{"compound": "Sr2Y2AgAuSe2Te4", "space_group": "Amm2", "method": "HSE06", "V/N [Å³/atom]": 29}